Calculated properties

Pd3Zn in P-6m2, on the lattice of Cu3Zn by r²SCAN -> mean distance to the nearest neighbour 2.488 Å, mean distance from the Pd site to its 12 nearest neighbours 2.584 Å
La₂PTe in R3̄m, #166 by r²SCAN -> lowest optical phonon at the zone centre (negative if imaginary) 98.61 cm⁻¹, resistivity from phonons at 300 K (in the basal plane) 26.62 μΩ cm, resistivity from phonons at 300 K (along c) 50.13 μΩ cm, electron-phonon coupling constant λ 0.282, electrons' mean free path at 300 K 7.714 nm